Q: What does r2SCAN meta-GGA give for Ge₈In₂N₁₄PbSr (space group P3)?
A: The crystal density is 6.52 g cm⁻³, the E_hull (compound itself excluded from the hull) is 37 meV per atom and the cohesive energy Ec is 4.32 eV per atom.